Simulation summary

Calculations on a C atom (bonded to 2 H and 2 C; one of 2 alike) of intact adsorbed Ru(EtCp)2 on bare monoclinic HfO2(001) (coverage 0.95 per nm²) with r2SCAN on r2SCAN+rVV10 geometries (remark: the surface is metastable, as it has a lower form; partly dissociated, with a bond stretched by over 18%; a bond of the surface opens) yield a ground-state q_Bader(C) of 0.12 e, an atoms-in-molecules (AIM) charge on C with the core vacancy present and its charge counted of -1.08 e, a ΔN_Bader of the adsorbate (core-hole state minus ground state, overestimates charge transfer) of 0.15 and a highest minus lowest initial-state C 1s core-level shift (CLS) among like atoms of 0.34 eV.